Computed values

- cubic Co2Rh [Fd-3m, #227], neutral vacant Co site, supercell of 24 atoms: HSE06 hybrid DFT near-Fermi-level density of states (DOS, window half-width ≈ 0.4 eV) 0.385 states/eV per atom, spin polarization ratio near the Fermi energy -46.11 %, net μ_spin per cell 37.05 Bohr magnetons, maximum local spin moment 2.271 Bohr magnetons